Simulation summary

Q: What does r2SCAN give for EuIrSi₂ (space group No. 63)?
A: The net spin moment is 0.0 μB per atom.